At the DFT-r2SCAN level, TaVN in P4/nmm shows a volume of 11.5 A^3/atom.
At the DFT-r2SCAN level, As₂S₉ in R32 shows a volume of 37.1 A^3/atom.
At the r2SCAN+rVV10 level, TlAcTe2 in R-3m shows a volume of 39.9 A^3/atom.
At the DFT-r2SCAN level, tungsten sulfoselenide (WSeS) in P6̄m2 shows a volume of 20.4 A^3/atom.